Computed values

CFO₃RbSr (space group No. 187), biaxial ε_∥ = -1%, (101̄0) plane
functional: PET-OMAD-S (machine-learned potential)
strain energy E_s: 1.088 meV per atom
average in-plane stress (σ_xx + σ_yy)/2 (tensile > 0): -1.067 GPa

BaCu₂HfS₄ (space group No. 23), +2.4% strain applied along the [100] axis
functional: r2SCAN
strain energy E_s: 2.843 meV per atom
σ_uniaxial (tensile > 0): 1.583 GPa

Y2BiO2 (space group I4/mmm), -1.2% biaxial strain in the (100) plane
functional: SevenNet-l3i5 (machine-learned potential)
strain energy E_s: 1.668 meV per atom
average in-plane stress (σ_xx + σ_yy)/2 (tensile > 0): -1.072 GPa

LaS₄Sc₃ (space group No. 221), biaxial ε_∥ = -1.5%, (001) plane
functional: MACE-MPA-0 (machine-learned potential)
strain energy E_s: 6.516 meV per atom
average in-plane stress (σ_xx + σ_yy)/2 (tensile > 0): -3.582 GPa

AlCdCuS₃ (space group No. 8), biaxial ε_∥ = +1%, (001) plane
functional: MACE-MPA-0 (machine-learned potential)
strain energy E_s: 1.044 meV per atom
average in-plane stress (σ_xx + σ_yy)/2 (tensile > 0): 0.790 GPa

orthorhombic barium titanate, applied [001]–[010] shear of +1.5%
functional: PBEsol
strain energy E_s: 0.198 meV per atom
σ_shear: 0.355 GPa

Si3GeSn2 (space group I-4m2), +3% biaxial strain in the (001) plane
functional: LDA
strain energy E_s: 14.55 meV per atom
average in-plane stress (σ_xx + σ_yy)/2 (tensile > 0): 3.126 GPa

AlAsB₂P₂ (space group No. 119), +3% equibiaxial strain in (100), other strain components zero
functional: r2SCAN
strain energy E_s: 26.28 meV per atom
average in-plane stress (σ_xx + σ_yy)/2 (tensile > 0): 8.796 GPa

OS₃Si₂ (space group No. 5), biaxial ε_∥ = +3%, (010) plane
functional: PBEsol
strain energy E_s: 8.879 meV per atom
average in-plane stress (σ_xx + σ_yy)/2 (tensile > 0): 2.246 GPa

BaZrO3 (space group I4/mcm), -3% biaxial strain in the (001) plane
functional: rVV10
strain energy E_s: 26.00 meV per atom
average in-plane stress (σ_xx + σ_yy)/2 (tensile > 0): -9.187 GPa

Al₄As₃N (space group No. 38), biaxial ε_∥ = +3%, (010) plane
functional: HSEsol
strain energy E_s: 17.82 meV per atom
average in-plane stress (σ_xx + σ_yy)/2 (tensile > 0): 4.898 GPa

monoclinic copper germanium sulfide (space group No. 9), biaxial ε_∥ = +1.5%, (001) plane
functional: PBEsol
strain energy E_s: 4.209 meV per atom
average in-plane stress (σ_xx + σ_yy)/2 (tensile > 0): 2.445 GPa